Calculated properties

MoVS3Se (No. 8) by r2SCAN+D3(BJ) → average volume per atom 18 Å³ per atom
Hf5Sn3 (No. 193), neutral B in an interstitial position (B_i), hafnium-rich, 32 atoms/cell by PET-OMat-S (machine-learned potential) → formation energy -2.0 eV